Calculated properties

According to r2SCAN+rVV10, Fe2TaTe3 (No. 11) has a Fe a-axis RMS displacement at 298 K of 0.099 Å, an RMS atomic displacement (Fe, b axis, 298 K) of 0.097 Å, a root-mean-square displacement of iron along the c axis at 298 K of 0.094 Å, a Ta a-axis RMS displacement at 298 K of 0.091 Å, an RMS atomic displacement (Ta, b axis, 298 K) of 0.102 Å and a root-mean-square displacement of tantalum along the c axis at 298 K of 0.085 Å.
At the r2SCAN+U level, (NH4)2NaVF6 (No. 12) (remark: has imaginary modes) shows a maximum imaginary frequency in the phonon spectrum (given as negative) of -320 1/cm, an ω_max of 3527 1/cm and a highest Γ-point LO phonon wavenumber of 3525 1/cm.
According to r2SCAN+SOC, hole transport in petedunnite (CaZnSi2O6) (No. 15) has a Seebeck coefficient (1e+18 cm⁻³ doping, 300 K) of 702 μV K⁻¹, a Seebeck coefficient (1e+19 cm⁻³ doping, 300 K) of 503 μV K⁻¹, a Seebeck coefficient (1e+20 cm⁻³ doping, 300 K) of 308 μV K⁻¹ and a Seebeck coefficient (1e+21 cm⁻³ doping, 300 K) of 134 μV K⁻¹.
At the HSE level, PbGe(PO4)2 (No. 15) shows an electronic part of the relative permittivity (εel) of 3.11, a refr. index of 1.76, a birefringence of 0.037, a sub-bandgap reflectance of 0.076 and a high-frequency polarizability α∞ of 14.9 Å³ per formula unit.